Simulation summary

| Compound | Space group | System | Functional | Remark | Result |
|---|---|---|---|---|---|
| amorphous InGaZnO4 cooled from the melt at 3 K/ps | - | O atom (of a hydroxyl; neighbours Ga at 1.89 Å (which has 4 O), Zn at 2.03 Å (4 O), Zn at 2.13 Å (5 O); H at 1.018 Å; 1.02 Å from the defect) at interstitial H (charge +1; as a hydroxyl; nearest metals Ga at 2.2 Å, Zn at 2.4 Å, Zn at 2.4 Å, Zn at 2.5 Å and In at 2.7 Å), broadening width 1 eV, energies corrected to reproduce the experimental peak in ZnO | r2SCAN with half a core hole | not checked against measurements; a learned potential made the glass | X-ray absorption cross section at the single peak of the oxygen K edge 1.78 Mb |
| aluminum nitride (AlN) | - | Ge_Al-Mg_Al associate, lowest-energy structure taken separately for each charge | HSE06 hybrid DFT | not checked against measurements | hydrostatic strain-induced shift in formation energy for charge state q = 0 at ΔV/V = -1.5% 101 meV; hydrostatic strain-induced shift in formation energy for charge state q = 0 at ΔV/V = +1.5% -100 meV; change in defect formation energy at -2% biaxial strain in the (001) plane for charge state 0 204 meV; change in defect formation energy at +2% biaxial strain in the (001) plane for charge state 0 -213 meV; ΔE_form (-1% strain, uniaxial stress ∥ [100], q = 0, most stable orientation) 34 meV; ΔE_form (+1% strain, uniaxial stress ∥ [100], q = 0, most stable orientation) -43 meV |
| clean tantalum (110) surface | - | ordered monolayer of the alkyne C8H6 (R-C≡CH → RCC* + ½ H2, R = phenyl), 2-molecule cell, 5.21 molecules/nm² | r2SCAN+rVV10 on rev-vdW-DF2 geometries | not checked against measurements | per-molecule reaction energy ΔE_r (from the uncoated surface and gaseous reactant, ΔE_r < 0 favorable) -4.26 eV; substrate work function before coating 5.00 eV |
| interstitial Ti atom in a-SiOₓ (x = 1.5) | - | defect charge 0, ensemble average over cells | DD-PBE0 on r2SCAN geometries | not checked against measurements; the glass is a bond-switching model; charge or spin leaves the guest in some cells; a lower path may be missing | migration barrier over 10 Å from the lowest-energy site 2.42 eV |
| amorphous mixed oxide of indium, gallium and zinc in the atomic proportions 5:1:6 | - | O atom (bonded to 2 In and 2 Zn at 1.97 to 2.33 Å), defect-free quenched configuration #5 | r2SCAN with semicore states | such values missed their lab check; a learned potential made the glass; the sign means little, as η is near 1 | ¹⁷O C_Q -2.94 MHz |
| amorphous ternary oxide containing gallium and zinc in a mole ratio of 1 to 1 | - | Zn atom (bonded to 4 O; 2.50 Å from the defect) at an O vacancy holding two H (charge 0; as two H on metals; the missing O was bonded to 2 Ga and 1 Zn; nearest metals Ga at 1.8 Å, Zn at 2.0 Å, Zn at 3.0 Å, Zn at 3.1 Å and Ga at 3.2 Å) | LAK on r2SCAN geometries | such values missed their lab check; a learned potential made the glass; includes a lasting rearrangement of the glass | C_Q (e²qQ/h) of ⁶⁷Zn 17.0 MHz |
| SiO2(101) (α-cristobalite, 4.9 single silanols/nm²) | - | band of the bend of OH bonded to Si (mixed with the Si-O stretch of OH bonded to Si; one mode per cell) at the reacting site before the step O-HfCl3* + H2Se → O-HfCl2(SeH)* + HCl (earlier: HfCl4 binds at O-H and loses Cl as HCl), A_cell = 1.6 nm² | rev-vdW-DF2 | not checked against measurements | infrared intensity per cell for polarization perpendicular to the surface 53 km/mol |
| 4H-silicon carbide | - | Ga_Si-Vac_C associate, 4H polytype, charge 0, spin 1/2, on the hexagonal site of Si and the quasi-cubic site of C, about Cs symmetry, nucleus: C with 4 Si at 1.87 to 1.89 Å, 1.87 Å from the atom with the most spin, mean of 2 alike | DD-PBE0 on HSE06 geometries | - | ¹³C isotropic hyperfine parameter a_iso 25.9 MHz; anisotropic ¹³C HFC A_aniso (A∥ = A_iso + 2A_aniso) 3.46 MHz; net spin within the atom's Voronoi cell 0.040 electrons |
| Ru(0001) with hcp-site O at one-quarter-monolayer coverage in a (2×2) arrangement | - | band of the symmetric C-H stretch of CH3 bonded to Ru (one mode per cell) at the reacting site after the step InMe3 → InMe2* + Me*, A_cell = 1.0 nm² | rev-vdW-DF2 | such values missed their lab check in r2SCAN+rVV10; the product may have lower forms | harmonic frequency 2869 1/cm |
| rutile germanium dioxide | - | Si_Ge-Vac_Ge associate, charge -3, spin 1/2, about C1 symmetry, nucleus: Ge with 6 O at 1.74 to 1.95 Å, 1.93 Å from the atom with the most spin | r2SCAN on HSE06 geometries | - | ⁷³Ge quadrupolar coupling constant 38.7 MHz; net spin within the atom's Voronoi cell -0.007 electrons |
| monoclinic zirconia | P21/c | F_O-La_Zr associate, charge +1, spin 1/2, on the O site with 3 Zr at a mean 2.09 Å, about C1 symmetry, nucleus: O with 2 Zr at 2.06 to 2.12 Å, 1 O at 2.10 Å and 1 La at 2.36 Å, with the most spin | PBEsol on HSE06 geometries | a lower, rearranged state exists | ¹⁷O hyperfine coupling (A_xx + A_yy + A_zz)/3 -37.1 MHz; anisotropic part b of the ¹⁷O hyperfine interaction (A∥ = a_iso + 2b) -66.7 MHz; nuclear quadrupole coupling constant of ¹⁷O -6.35 MHz; net spin within the atom's Voronoi cell 0.418 electrons |
| amorphous mixed oxide of indium, gallium and zinc in the atomic proportions 10:1:1 | - | H atom (neighbours In at 1.73 Å (which has 3 O); nearest O at 2.56 and 3.03 Å) at an O vacancy holding one H (charge +1; as H on metal; the missing O was bonded to 4 In; nearest metals In at 2.0 Å, In at 2.5 Å, In at 2.6 Å, In at 3.4 Å and In at 4.2 Å) | r2SCAN meta-GGA | such values missed their lab check, which had only other elements; a learned potential made the glass | C_Q (e²qQ/h) of ²H 0.061 MHz; η_Q 0.03 |
| iridium monosilicide (IrSi) | Pnma | sodium diffusion via vacancies, substitutional on the Si site, paired with a Si vacancy, b < a < c setting | RPBE on r2SCAN geometries | not checked against measurements; an upper bound; activation energies built on it missed their lab check | diffusion barrier along [010] 1.82 eV; upper limit of the migration energy within the (001) plane 2.17 eV; upper bound on the migration barrier for three-dimensional diffusion 2.41 eV; highest transition-state energy among the impurity hops, referenced to the ground-state impurity–vacancy complex 0.64 eV |
| gas-phase dissociation IrCp(vtms)(CO) → Ir(vtms)(CO) + Cp | - | vtms: vinyltrimethylsilane | ωB97M-V//ωB97X-D3(BJ) | not checked against measurements | bond dissociation energy (BDE) at 0 K 4.02 eV |
| CaAu2 | Imma | - | TASK | not checked against measurements | Sharvin conductance per unit area through the (001) plane 0.484 ×10¹⁵ S/m²; Sharvin conductance per unit area through the (100) plane 0.494 ×10¹⁵ S/m²; Sharvin conductance per unit area through the (010) plane 0.355 ×10¹⁵ S/m²; Sharvin conductance per unit area through the (110) plane 0.486 ×10¹⁵ S/m²; Sharvin conductance per unit area through the (101) plane 0.500 ×10¹⁵ S/m²; Sharvin conductance per unit area through the (011) plane 0.424 ×10¹⁵ S/m² |
| F-terminated α-Al2O3(0001) (10.2 F/nm²) | - | ligand transfer F* + TiCl4 → Cl* + TiFCl3, which hands Cl to a top Al atom (originally bonded to 2 O and 2 F; already with 2 Cl in place of as many F), A = 1.37 nm² per surface cell | HSE06-D3(BJ)//r2SCAN+rVV10 | not checked against measurements; the starting surface has a lower form | ΔE_ads before reaction (negative if bound) -0.92 eV |
| pristine RuO2(110) | - | ordered monolayer of the sulfonic acid C12H26O3S (R-SO3H → RSO3* + H*, R = dodecyl, H* on a surface anion), 2-molecule cell, 5.1 molecules/nm² | BEEF-vdW on rev-vdW-DF2 geometries | not checked against measurements; r2SCAN+rVV10's magnetism here may be an artefact; not every molecule is bonded to the surface; protons moved, so the layer isn't quite the equation's product; without spin, though the layer may be magnetic | per-molecule reaction energy ΔE_r (from the uncoated surface and gaseous reactant, ΔE_r < 0 favorable) -2.27 eV |
| amorphous Na2Si2O5 | - | reaction Na-O + H2 → Na-H + H-O of one molecule with one Na-O bond, at one 2.41 Å bond picked for a low transition state, with the attacked Na bonded to 4 O, and the leaving O to 1 Si and 4 Na at angles of 76°, 89°, 112° and 137° to the bond | PBE0-D3(BJ) on r2SCAN+rVV10 geometries | the same calculation in r2SCAN+rVV10 missed its lab check on reaction energies; a learned potential made the glass; other bonds change too; the search is unsure in glasses with a metal | energy of reaction from the separated gas molecule and glass, negative when energetically favored 1.21 eV |
| bare Co(0001) | - | surface Co atom (bonded to 9 Co, and to C of the adsorbate; 0.1 Å above the adsorbate-free surface's top heavy atom; one of 3 alike) beside reacted AlHMe2 (split into CH3Al (on Co), H (on Co) and CH3 (on Co)), coverage 1.19 per nm² | r2SCAN ΔSCF on r2SCAN+rVV10 geometries | its lab check passed, but had no case like this; other products may be lower; about the mean of a spin-split line | ΔE_B(Co 2p3/2) relative to the substrate line -0.02 eV; Co 2p3/2 initial-state shift vs. the substrate line -0.06 eV; screening component of the substrate-referenced cobalt 2p3/2 binding-energy shift 0.04 eV |
| amorphous In-Ga-Zn oxide (In:Ga:Zn = 3:2:1) | - | O atom (bonded to 2 In and 2 Zn at 1.90 to 2.42 Å), defect-free, quenched sample 7 | LAK on r2SCAN geometries | such values missed their lab check; a learned potential made the glass; the sign means little, as η is near 1 | ¹⁷O C_Q 2.22 MHz |
| amorphous Al2O3 on an amorphous InGaZn4O7 substrate | - | added F atom (bonded to 1 Al at 1.84 Å; 2.1 Å into the amorphous Al2O3 from the interface) at an O vacancy with added F (charge +1; 2.1 Å into the amorphous Al2O3 from the interface) in a stack | HSE06 hybrid DFT | one small model of the interface | IAO atomic charge of fluorine in the electronic ground state -0.51 e |
| elementary step cyclo[CH(SiH2)CHCHCHCH]* → cyclo[CH(SiH)CHCHCHCH]* + H* on tetragonal MoSi2(110) with mixed Mo/Si termination | - | - | harmonic transition-state theory on r2SCAN+rVV10//rev-vdW-DF2 | the same calculation in rev-vdW-DF2 missed its lab check on barriers | base-10 logarithm of the forward reaction rate constant in s⁻¹ at 200 °C 10.6; base-10 logarithm of the forward reaction rate constant in s⁻¹ at 300 °C 11.1; base-10 logarithm of the forward reaction rate constant in s⁻¹ at 400 °C 11.5; log10 of the reverse reaction rate per site in s⁻¹ at unit coverages and 300 °C 11.8 |
| rutile tin dioxide | - | Sb_Sn-Zn_Sn associate, lowest-energy structure taken separately for each charge | HSE06 hybrid DFT | not checked against measurements | relaxation volume ΔV_rel of the +1 charge state, Fermi energy at the valence band edge -0.2 Å3; relaxation volume of the defect with charge +1, electron chemical potential at the CBM 8.6 Å3 |
| ScAl | Pm-3m | freestanding 0.49-nm-thick (111)-oriented thin film, 5-atomic-layer slab, Al termination on both surfaces, 300 K, current ∥ [10-1] | PBEsol on rescaled r2SCAN geometries | not checked against measurements; partly reconstructed from the ideal cut; functionals differ widely on its moments | ballistic conductance per unit width for a Fermi level shift of -0.2 eV 1.93 G₀/nm; ballistic conductance per unit width for a Fermi level shift of -0.1 eV 3.23 G₀/nm; ballistic conductance per unit width for a Fermi level shift of +0.1 eV 4.18 G₀/nm; ballistic conductance per unit width for a Fermi level shift of +0.2 eV 2.39 G₀/nm |